DFT results

a-InGaZnO4 (cooling rate 270 K/ps), O atom (bonded to 2 Ga and 1 Zn; 1.95 Å from the defect) at an O vacancy holding two H (charge +2; as one H on metal and a hydroxyl; the missing O was bonded to 2 In and 1 Ga; nearest metals Ga at 1.8 Å, In at 2.4 Å, Zn at 2.9 Å, In at 3.0 Å and In at 3.7 Å) by HSE06 on r2SCAN geometries (remark: such values missed their lab check; a learned potential made the glass; the sign means little, as η is near 1) => quadrupole coupling C_Q of ¹⁷O 3.34 MHz